First-principles data

1. NiFe in P42/mmc, started as Pmmm: r²SCAN+rVV10 (remark: doubtful: it includes the strain energy of another functional's geometry) ΔE (vs. P42/mmc phase) -1.20 meV per atom
2. platinum(II) sulfide (PtS) in Fm-3m: M06-SX (remark: doubtful: it includes the strain energy of another functional's geometry) ΔE (vs. P42/mmc phase) 669.6 meV per atom